Simulation summary

Within hybrid DFT (HSE06), orthorhombic ZnBeS2 (010) (space group Pmc2_1) (12.5 Å thick film) is found to have a calculated E_g of 4.25 eV. Ta2CN (space group P-6m2) was studied in r2SCAN+SOC, where its calculated E_g equals 0.00 eV. Within hybrid DFT (HSE06), the (11-20) surface of SnSi8C (space group R3m) (3.8 Å film) is found to have a calculated E_g of 1.17 eV. Within vdW-DF2, orthorhombic In5TaTi6 (space group Cmmm) is found to have a calculated E_g of 0.00 eV. monoclinic Al8Cu2Co (001) (space group C2/m) (14.9 Å thick film) was studied in MS-B86bl, where its calculated E_g equals 0.00 eV. A (100) film of AgPd2Ti2 (~15 Å thick, indexed on the ordered crystal's axes) was studied in HISS, where its calculated E_g equals 0.00 eV. Within hybrid DFT (HSE06), tetragonal Al2S2Se (space group I4_1md) is found to have a calculated E_g of 3.87 eV. Within HISS, orthorhombic SrAs (space group Immm) is found to have a calculated E_g of 0.61 eV.